Task: estimate the GGA-PBEsol result for AgSn5 (space group Fmmm).
Answer: lattice parameter along the a axis 9.604 Å, b-axis length 9.604 Å and unit-cell edge length c 13.37 Å

Q: What does r2SCAN meta-GGA give for TiTa2NbMo4 (space group R-3m)?
A: The lattice parameter along the a axis is 4.533 Å and the unit-cell edge length c is 22.14 Å.

Task: estimate the r2SCAN meta-GGA result for Ca2AuGa (space group P4/mmm).
Answer: lattice parameter along the a axis 3.595 Å and unit-cell edge length c 7.421 Å

Task: estimate the r2SCAN meta-GGA result for Mg substituting for In in AuCu4In (space group F-43m) (1 in 4).
Answer: lattice parameter along the a axis 6.946 Å, average distance from the dopant site to its 16 nearest neighbors 2.885 Å and per-atom volume change ΔV/V0 -0.648 %

Q: What does r2SCAN meta-GGA give for Hg substituting for Zn in MgRh4ZnGa2 (space group P4/mmm) (1 in 4)?
A: The lattice parameter along the a axis is 4.281 Å, the unit-cell edge length c is 6.045 Å, the average distance from the dopant site to its 8 nearest neighbors is 2.671 Å and the per-atom volume change ΔV/V0 is 1.869 %.

Task: estimate the r²SCAN+D3(BJ) result for Si on the S site (Si_S) in sulphur trioxide (space group P21/c) (sublattice concentration 1/8).
Answer: lattice parameter along the a axis 6.052 Å, b-axis length 4.119 Å, unit-cell edge length c 8.914 Å, average distance from the dopant site to its 2 nearest neighbors 1.627 Å and per-atom volume change ΔV/V0 0.359 %

Q: What does r²SCAN+D3(BJ) give for S on the Cl site (S_Cl) (2-fold site) in TaOCl2Br (space group C2/m) (sublattice concentration 1/12)?
A: The lattice parameter along the a axis is 13.09 Å, the b-axis length is 3.799 Å, the unit-cell edge length c is 11.35 Å, the average distance from the dopant site to its 2 nearest neighbors is 2.556 Å and the per-atom volume change ΔV/V0 is 0.009 %.

Task: estimate the r2SCAN meta-GGA result for Ti2CuAl3 (space group P3m1).
Answer: lattice parameter along the a axis 2.837 Å and unit-cell edge length c 13.28 Å